{"compound": "Na2TiMo3O12", "space_group": "R3", "method": "r²SCAN", "computed band gap [eV]": 2.35}
{"compound": "Y3MgN", "space_group": "Pm-3m", "method": "PBEsol with the coupling to phonons", "Sommerfeld coefficient γ [mJ/(mol K²)]": 13.55}
{"compound": "CsCu2ICl2", "space_group": "P21/m", "method": "r2SCAN+rVV10", "static dielectric constant": 6.1}
{"compound": "Sb2O3", "space_group": "P2_1/m", "method": "HSE06+D3", "magnetic moment [μB/atom]": 0.00}
{"compound": "ThCoBi", "space_group": "F-43m", "method": "HSE06", "computed band gap [eV]": 1.08}
{"compound": "K2NbO3(OH)", "space_group": "P2_1", "method": "HSE06", "computed band gap [eV]": 3.40}
{"compound": "Ti2RuOs", "space_group": "Fm-3m", "method": "r²SCAN", "volume [Å³/atom]": 14.5}
{"compound": "SrMgBiSb", "space_group": "P4/nmm", "method": "r²SCAN", "ratio of the second-greatest to the greatest of the three principal plasma energies": 1}